DFT results

PdLu2Se4 in P2_1/c, no. 14, no spin by r2SCAN+rVV10 → density 8.39 g/cm3, atomization energy per atom 5.00 eV/atom
Al3AgGd in I4mm, no. 107 by DFT-r2SCAN → density 5.81 g/cm3, E_compound − E_competing phases 2 meV atom⁻¹, atomization energy per atom 3.93 eV/atom, N(EF) 0.25 per eV per atom
Eu3SnI8 in P1 by r2SCAN+rVV10 → density 5.51 g/cm3, E_compound − E_competing phases 21 meV atom⁻¹, atomization energy per atom 3.36 eV/atom
Bi3YbCaLi5 in I4mm, no. 107 by DFT-r2SCAN → density 6.26 g/cm3, E_compound − E_competing phases 19 meV atom⁻¹, atomization energy per atom 2.67 eV/atom
VBi2O5 in Imm2, no. 44 by r2SCAN+U → density 7.89 g/cm3
NdCuO2 in R-3m by DFT-r2SCAN → density 5.78 g/cm3, E_compound − E_competing phases 38 meV atom⁻¹
alpha-HgI2 by r2SCAN+D4 → density 6.09 g/cm3, E_compound − E_competing phases -70 meV atom⁻¹; vs experimental value: density 6.4 g/cm³ (300 K)
MnAc2PbO6 in Fm-3m, no. 225 by r2SCAN+U → density 9.30 g/cm3, E_compound − E_competing phases 238 meV atom⁻¹, N(EF) 0.05 per eV per atom
Zn2La in Imma, no. 74 by DFT-PBE → density 6.63 g/cm3, E_compound − E_competing phases -38 meV atom⁻¹, atomization energy per atom 2.52 eV/atom, N(EF) 0.94 per eV per atom
Ni3Mg5Li2O10 in P-1, no. 2 by DFT-r2SCAN → density 4.41 g/cm3, E_compound − E_competing phases 28 meV atom⁻¹
Pd3Rb2Se4 in Fmmm, no. 69 by r2SCAN+rVV10 → density 5.64 g/cm3, E_compound − E_competing phases -58 meV atom⁻¹, atomization energy per atom 3.67 eV/atom
MnNiF4 in P2_1/c, no. 14 by r2SCAN+U → density 4.33 g/cm3, E_compound − E_competing phases 4 meV atom⁻¹
Rb2KInF6 in I4/m by DFT-PBE → density 3.68 g/cm3, E_compound − E_competing phases -33 meV atom⁻¹, atomization energy per atom 3.90 eV/atom
Lu2O2S in P-3m1, no. 164 by DFT-r2SCAN → density 8.95 g/cm3, E_compound − E_competing phases -96 meV atom⁻¹, atomization energy per atom 6.92 eV/atom; vs experimental value: density 9.02 g/cm³ (hexagonal)
BaSb2O4 in C2/c, no. 15 by DFT-r2SCAN → density 5.69 g/cm3, E_compound − E_competing phases 80 meV atom⁻¹, atomization energy per atom 4.55 eV/atom
Bi4Te3Se3 in Pmn2_1, no. 31 by r2SCAN+rVV10 → density 7.48 g/cm3, E_compound − E_competing phases 57 meV atom⁻¹, atomization energy per atom 2.89 eV/atom
ScCuBaTe3 in Cmcm, no. 63 by DFT-r2SCAN → density 5.88 g/cm3, E_compound − E_competing phases -23 meV atom⁻¹, atomization energy per atom 4.16 eV/atom
Li3CuWO5 in P-1 by DFT-r2SCAN → density 6.14 g/cm3, E_compound − E_competing phases 127 meV atom⁻¹, atomization energy per atom 5.07 eV/atom
Cs3NiO2(O2)2 in P-1 by r2SCAN+U → density 4.00 g/cm3, E_compound − E_competing phases 9 meV atom⁻¹
MnSe in P-3m1, no. 164 by DFT-r2SCAN → density 4.38 g/cm3, E_compound − E_competing phases 42 meV atom⁻¹, atomization energy per atom 3.78 eV/atom; vs experimental value: MnSe (cubic, Fm-3m): density 5.35 g/cm³; MnSe (α, Fm-3m): cohesive energy 3.617 eV per atom (0 K, mass spectrometry)
Fe5LiS8 in P-42m, no. 111 by DFT-r2SCAN → density 3.08 g/cm3, atomization energy per atom 4.06 eV/atom
Zn4Ag3Ru2Sc3 in P4/mmm, no. 123 by DFT-r2SCAN → density 7.84 g/cm3, E_compound − E_competing phases 11 meV atom⁻¹, atomization energy per atom 3.58 eV/atom, N(EF) 0.32 per eV per atom
Sc3GeC in Pm-3m, no. 221 by DFT-r2SCAN → density 4.18 g/cm3, E_compound − E_competing phases -62 meV atom⁻¹, atomization energy per atom 5.57 eV/atom, N(EF) 0.47 per eV per atom
YFe2B2 in I4/mmm, no spin by DFT-r2SCAN → density 6.05 g/cm3, atomization energy per atom 5.43 eV/atom, N(EF) 1.226 per eV per atom